First-principles data

1. amorphous In-Ga-Zn oxide (In:Ga:Zn = 1:3:6), Zn atom (bonded to 4 O; 3.08 Å from the defect) at interstitial H (charge -1; as a hydroxyl; nearest metals Zn at 2.3 Å, Zn at 2.4 Å, Ga at 2.6 Å, Zn at 2.6 Å and In at 3.0 Å): HSE06 on r2SCAN geometries (remark: such values missed their lab check; a learned potential made the glass; metals trap two of the electrons, and in HSE06 such forms are almost never as stable as charge +1; includes a lasting rearrangement of the glass) QCC C_Q for Zn-67 16.8 MHz
2. amorphous Ga-Zn-O with Ga:Zn = 2:1, Ga atom (with a share of the trapped electrons; neighbours O at 1.81, 1.96 and 1.99 Å; nearest metal Ga at 2.59 Å; 1.46 Å from the defect) at an O vacancy with one H 2.8 Å away (charge -1; as H on metal; the missing O was bonded to 2 Ga and 1 Zn; the metals nearest to the vacant site are Ga at 1.5 Å, Ga at 1.5 Å, Zn at 2.6 Å, Ga at 3.5 Å and Zn at 3.5 Å): LAK ΔSCF on r2SCAN geometries (remark: not checked against measurements; a learned potential made the glass; metals trap two of the electrons; without the cell's charged background, about 0.2 eV higher per unit of positive charge) gallium 2p core-level binding energy minus its mean value in the film without defects -0.52 eV
3. amorphous In-Ga-Zn oxide (In:Ga:Zn = 1:1:4), O atom (bonded to 1 Ga and 3 Zn at 1.85 to 2.19 Å), defect-free, quenched sample 5: r2SCAN meta-GGA (remark: such values missed their lab check; a learned potential made the glass) oxygen-17 quadrupolar coupling C_Q -2.98 MHz, asymmetry parameter of the nuclear quadrupole interaction 0.55
4. amorphous Ga-Zn-O with Ga:Zn = 1:2, O atom (bonded to 1 Ga and 3 Zn; 3.15 Å from the defect) at interstitial H (charge +1; as a hydroxyl; nearest metals Zn at 2.3 Å, Zn at 2.4 Å, Ga at 2.5 Å, Zn at 2.8 Å and Zn at 3.0 Å): r2SCAN meta-GGA (remark: not checked against measurements; a learned potential made the glass; without the cell's charged background, about 0.2 eV higher per unit of positive charge; with the core hole its sign may differ) initial-state oxygen 1s core-electron binding energy minus its mean value in the film without defects 0.01 eV, change in the atom's initial-state O 1s binding energy on introducing the defect -0.03 eV
5. CHCCH(CH)O adsorbed on Rh(100): rev-vdW-DF2 (remark: this method missed its lab check) E_form (ref. CH4(g), H2O(g), H2(g)) 4.42 eV
6. Al vacancy near the interface of pseudomorphic Al0.5Ga0.5N on GaN(0001), 1.0 Å into the Al0.5Ga0.5N from interface 2, the N face, (000-1), of GaN against Al0.5Ga0.5N, at a site bonded to 4 N, Fermi level at the VBM of GaN, against fcc Al: r2SCAN meta-GGA (remark: one site in one model; not checked against measurements) defect formation energy E_f for q = 0 9.38 eV, defect formation energy E_f for q = -1 10.22 eV, defect formation energy E_f for q = -2 11.50 eV, defect formation energy E_f for q = -3 13.10 eV
7. Si-rich hydrogenated amorphous silicon nitride (a-SiN:H, 13 at.% H, Si52N56H16 supercell), reaction Si-Si + HCl → Si-Cl + H-Si of one molecule with one Si-Si bond, at one 2.43 Å bond picked for a low transition state, with the attacked Si bonded to 1 H, 2 N and 1 Si, and the leaving Si to 3 N and 1 Si at angles of 91°, 98° and 145° to the bond: r2SCAN+rVV10 (remark: this method missed its lab check on reaction energies; the glass is a bond-switching model) energy change on reaction, starting from the free gas and the gas-free glass (negative when favoured) -0.28 eV
8. diamond-cubic Ge (Fd-3m), Bi on Ge's site next to a vacancy of Ge, at the measured lattice, charge 0, spin 1/2, about Cs symmetry, nucleus: Ge with 4 Ge at 2.45 to 2.48 Å, 4.2 Å from the atom with the most spin, mean of 2 alike: DD-PBE0 on HSE06 geometries (remark: probably depends on the cell's size; sensitive to the k-mesh; rough, as it's sensitive to the k-mesh; the isotropic part lacks core polarization) a_iso(⁷³Ge) -2.82 MHz, anisotropic ⁷³Ge hyperfine coupling constant b (A∥ = a + 2b) -1.23 MHz